[DFT (r2SCAN)] Sr5V5Si6 (space group Cm): density of states N(E) averaged over approximately EF ± 0.4 eV = 0.486 states/eV per atom
[DFT (r2SCAN)] 2H-Ge, +0.8% axial strain in the [11-20] direction: elastic strain energy = 0.612 meV atom⁻¹, applied uniaxial stress (σ > 0 for tension) = 1.062 GPa
[CHGNet 0.3.0 (machine-learned potential)] dhcp Al, +2% (0001) biaxial strain (remark: without LO-TO splitting): highest-frequency Γ mode without LO–TO splitting = 193 cm⁻¹
[PBE+D3] CdPbO2, nanosheet: hole effective mass (harmonic mean over directions) = 0.617 mₑ
[DFT (LDA)] Fe9CoPd2 (space group P4/mmm, tetragonal), +1.5% (001) biaxial strain, out-of-plane dimension fixed: density of states N(E) averaged over approximately EF ± 0.4 eV = 1.008 states/eV per atom, spin polarization around the Fermi energy = -36.55 %, highest spin magnetic moment among all atomic sites = 2.758 μB
[GFN1-xTB (tight binding)] ordered MoS0.5Se1.5 (space group Pmn21, orthorhombic), -0.8% (001) biaxial strain (remark: doubtful: it relaxed to a cell whose proportions differ from the given one's by over 8%): electron band mass = 1.09 mₑ
[PBE+U] NaMnO2 (space group P-1, triclinic): net spin moment = 0.00 Bohr magnetons per atom
[DFT-PBE] 8H-ZnS (space group P63mc), +3% uniaxial strain along [0001]: unit cell dimension a = 3.823 Å, lattice parameter c = 25.92 Å, ρ = 3.945 g/cm^3, nearest-neighbor distance averaged over all atoms = 2.364 Å, shortest S nearest-neighbour distance = 2.363 Å, first-shell S bond distance (max.) = 2.398 Å [experiment: unstrained ZnS (8H, P63mc): a = 3.82, c = 24.96 Å; unstrained ZnS (phase not stated): density 4.09 g/cm³ (300 K)]
[SevenNet-0 (machine-learned potential)] NaLaZr2O6 (space group Imm2, orthorhombic), +3.6% (001) biaxial strain: elastic strain energy = 23.55 meV atom⁻¹, average in-plane normal stress (+ tensile, − compressive) = 7.165 GPa
[SevenNet-0+D3(BJ) (machine-learned potential)] LiAgF2 (space group Pmn21, orthorhombic) (remark: doubtful: it relaxed to a cell whose proportions differ from the given one's by over 8%): E_form = -1.91 eV/atom
[PBE+U] LiMnVO4 (space group Cmcm): highest spin magnetic moment among all atomic sites = 4.590 μB
[DFT-PBE] ordered Sc0.5Al1.5BN3 (space group P3m1, trigonal), pressure: 8 GPa: relative change in volume ΔV/V0 = -3.685 %
[DFT (r2SCAN)] fcc In: density of states N(E) averaged over approximately EF ± 0.2 eV = 0.428 states/eV per atom, Fermi velocity averaged over the Fermi surface = 15.20 10⁵ m/s, C11 = 41.62 GPa, C12 = 43.57 GPa, C44 = 6.75 GPa
[r2SCAN+D3(BJ)] Au5HI4 (space group I4/mmm): cell volume per atom = 31.4 Å^3/atom
[DFT-PBE] CsInTi2O6 (space group P4/mmm, tetragonal), lattice parameters set to CsInHf2O6 values (remark: doubtful: the gap is so narrow that the bands may be inverted): electron band mass = 0.28 mₑ
[DFT-PBEsol] CrMnB8 (space group P2/m, monoclinic): net spin moment = 0.05 Bohr magnetons per atom